We ran r²SCAN on HSE06 geometries on the complex formed by a fluorine atom occupying an oxygen lattice site and a vacancy on the germanium sublattice (F_O–V_Ge) in tetragonal GeO2 (charge -2, spin 1/2, about Cs symmetry, nucleus: Ge with 6 O at 1.77 to 1.95 Å, 3.36 Å from the atom with the most spin, mean of 2 alike) and found that its CQ(⁷³Ge) is 43.8 MHz and its integrated spin magnetization in the atom's Voronoi volume is -0.001 electrons.